Computed values

At the DFT (PBEsol) level, Ir2FeGe [Fm-3m, no. 225] shows an E_f of 0.01 eV atom⁻¹.

According to rMS-RPBEl, Al2W5CN2 [R-3m, no. 166] (remark: doubtful: it includes the strain energy of another functional's geometry) has an E_f of 0.17 eV atom⁻¹.

At the DFT (PBEsol) level, HfPtCuIn [F-43m] shows an E_f of -0.58 eV atom⁻¹.

According to rVV10, C3H6MoN2O6 [P21/m] has an E_f of -0.60 eV atom⁻¹.

According to DFT (PBEsol), In8P7Sb [P-4m2] has an E_f of -0.17 eV atom⁻¹.

At the DFT (PBEsol) level, Ti2TaC2 [P63/mmc, no. 194] shows an E_f of -0.69 eV atom⁻¹.

According to DFT-LDA, GaCuAgY [F-43m, no. 216] has an E_f of -0.35 eV atom⁻¹.

According to DFT (PBEsol), TaHf2C2N [Imm2, no. 44] has an E_f of -1.20 eV atom⁻¹.